GeSi2N4 [P21/m], neutral Si vacancy (site 1 of 2), 28-atom cell, from the pure elements | PBE | formation energy 11.23 eV
TlGaTe₂ [I4/mcm] | PBE | polycrystalline shear modulus in the Voigt-Reuss-Hill approximation 11.64 GPa | Hill-averaged Young's modulus 29.53 GPa | C11 31.04 GPa | C12 15.34 GPa | C13 11.31 GPa | C33 57.52 GPa
Bi₂BrICl₄, nanosheet | PBEsol | ΔE_mix vs. isostructural 2D Bi₂BrI₅ and 2D Bi₂BrCl₅ 2.854 meV/atom
Cd4ZnSeS4 [Cm] | PET-OMAD-S (machine-learned potential) | mean atomic volume 24.1 Å³/atom
HfZrO4 [I41/a], (110) surface, 5.4 Å film | HSE06@PBE | theoretical bandgap 4.76 eV
In₆SbAs₄P [Cm], neutral Sb on the In site (site 4 of 4), 36-atom cell | PBEsol | average nearest-neighbor outward relaxation at the defect site 0.113 Å | maximum host-atom displacement Δr_max 0.170 Å
TiVSi₄ [P2/c], (001) surface plane, 11.5 Å film | MS2 | theoretical bandgap 0.00 eV
VCrP2Se8 [C2] | r2SCAN+rVV10 | theoretical bandgap 0.16 eV
La₂Au₃Sb [Pmm2], neutral vacancy on the Au sublattice (next to 1 Au and 2 Sb), under +1% of biaxial strain in the (001) plane (on the ordered crystal's own axes), 24-atom cell | WC | density of electronic states g(E) within roughly 0.4 eV on either side of the Fermi level 0.647 states/eV per atom
zinc-blende CdS [F-43m], (110) surface plane, 8.2 Å film | PW91 | conduction band minimum below the vacuum level 4.27 eV [experiment: CdS (P63mc): electron affinity = 4.5 eV (n-type)]
TiSn₃S₇Se [Cm] | PET-OMat-S+D3(BJ) (machine-learned potential) | formation enthalpy -0.68 eV/atom
tetragonal GeO₂, (100) surface plane, 11.0 Å film | PBE+D3(BJ) | E_surf 1.17 J/m^2